DFT results

Calculations on ZnAl₅As₆ (No. 157) with DFT-r2SCAN yield a density of 3.94 g/cm3, an energy relative to competing phases of 58 meV per atom, a cohesive energy E_c of 3.55 eV/atom and a D(E_F) of 0.28 per eV per atom.